1. Mn₂Zn₅ (C2/c), (110) face, 8.6 Å film: HSE06 hybrid DFT (remark: not the ground state) net magnetic moment 1.21 μB/atom
2. Y2PtIn (P4/mmm), (110) surface, 10.0 Å film: r²SCAN+SOC density of states within about 0.2 eV of the Fermi level 0.569 states/eV per atom
3. PtFeO₂ (R3̄m), (112̄0) face, 4.2 Å film: HSE06 hybrid DFT (remark: doubtful: the run may have ended in a false, metastable or unconverged electronic or spin state) net magnetic moment 0.88 μB/atom
4. PtAl₄Ge (P4/mmm), (101) face, 10.3 Å film: MS1 density of states within about 0.2 eV of the Fermi level 0.180 states/eV per atom
5. HfTaN (P4/nmm), (100) face, 4.9 Å film: HSE06 hybrid DFT work function 3.15 eV
6. Nb₇B₆S (C2), middle pair: r²SCAN+SOC density of states within about 0.4 eV of the Fermi level 0.366 states/eV per atom
7. Ni6PtGe4 (P3m1): r²SCAN+rVV10 density of states within about 0.4 eV of the Fermi level 0.553 states/eV per atom
8. Cd₅ZnS₅Te (Cm): MACE-MPA-0 (machine-learned potential) shear modulus (Hill average) 13.70 GPa, Young's modulus (Hill average) 37.45 GPa, Poisson's ratio (Hill average) 0.367